Simulation summary

We ran r²SCAN+rVV10 on Cs3La2NpTe6 in C2/m and found that its m*_DOS (electrons) is 0.89 m_0, its effective conduction band density of states (300 K) is 2.1e+19 cm⁻³, its energy difference from the first conduction band to the next with the same spin is 0.12 eV, its opposite-spin CB edge relative to the overall CB minimum is 0.11 eV, its effective mass of holes is 1.7 m_0 and its m_h* (DOS) is 0.95 m_0.
When Li2BaPa2O7 in I4/mmm is calculated with r2SCAN, the m*_DOS (electrons) is 17 m_0, the effective conduction band density of states (300 K) is 1.7e+21 cm⁻³, the ΔE to next CB is 0.00 eV, the effective mass of holes is 1.8 m_0, the m_h* (DOS) is 2.8 m_0 and the effective DOS N_v (T = 300 K) is 1.2e+20 cm⁻³.
We ran r²SCAN+rVV10 on TlZnInBr4 in P21/m and found that its m*_DOS (electrons) is 0.86 m_0, its effective conduction band density of states (300 K) is 2e+19 cm⁻³, its ΔE to next CB is 0.17 eV, its effective mass of holes is 1.2 m_0, its m_h* (DOS) is 2.0 m_0 and its effective DOS N_v (T = 300 K) is 7.2e+19 cm⁻³.
We ran r2SCAN on Cs2Ga2Sb2O7 in #164 and found that its m*_DOS (electrons) is 1.4 m_0, its effective conduction band density of states (300 K) is 4.3e+19 cm⁻³, its ΔE to next CB is 0.99 eV, its effective mass of holes is 16 m_0, its m_h* (DOS) is 27 m_0 and its effective DOS N_v (T = 300 K) is 3.5e+21 cm⁻³.
When KH2PO4 in Cc is calculated with r2SCAN, the m*_DOS (electrons) is 0.53 m_0, the effective conduction band density of states (300 K) is 9.7e+18 cm⁻³, the ΔE to next CB is 0.60 eV, the effective mass of holes is 40 m_0, the m_h* (DOS) is 18 m_0 and the effective DOS N_v (T = 300 K) is 1.9e+21 cm⁻³.
When Cs2CrCl4F2 in #12 is calculated with r²SCAN+U+rVV10, the m*_DOS (electrons) is 5.3 m_0, the effective conduction band density of states (300 K) is 3.1e+20 cm⁻³, the energy difference from the first conduction band to the next with the same spin is 1.75 eV, the opposite-spin CB edge relative to the overall CB minimum is 1.71 eV, the effective mass of holes is 3.6 m_0 and the m_h* (DOS) is 4.4 m_0.
When PbIn2Cl4 in #55 is calculated with r²SCAN+rVV10, the m*_DOS (electrons) is 1.5 m_0, the effective conduction band density of states (300 K) is 4.6e+19 cm⁻³, the ΔE to next CB is 0.00 eV, the effective mass of holes is 0.50 m_0, the m_h* (DOS) is 0.50 m_0 and the effective DOS N_v (T = 300 K) is 9e+18 cm⁻³.
When Tl3BiNp2S6 in #12 is calculated with r²SCAN+rVV10, the m*_DOS (electrons) is 0.41 m_0, the effective conduction band density of states (300 K) is 6.7e+18 cm⁻³, the energy difference from the first conduction band to the next with the same spin is 0.56 eV, the effective mass of holes is 6.7 m_0, the m_h* (DOS) is 7.1 m_0 and the effective DOS N_v (T = 300 K) is 4.7e+20 cm⁻³.